Computed values

Formula, Case, Theory, Remark, Result
"dissociation of adsorbed SiH4 into adsorbed SiH3 and H on O-covered, Si-terminated tetragonal MoSi2(112) (7.3 O nm⁻²)", 1.24 nm² cell, harmonic transition-state theory on rev-vdW-DF2, this method missed its lab check on clean surfaces' barriers; the layer has a lower arrangement that the search missed; the surface itself rearranges; counts from the reactant's rearranged layer; may include a further rebuilding of the surface, "log10(s_r) at 300 °C, with s_r the reactive sticking coefficient without blocking by the layer -5.8"
gas-phase dissociative ionization e⁻ + nPrCOOH → CH3CH2CH2CO⁺ + OH + 2 e⁻, parent molecule: butyric acid, CCSD(T)//ωB97X-D3(BJ), -, thermochemical onset at 0 K 11.26 eV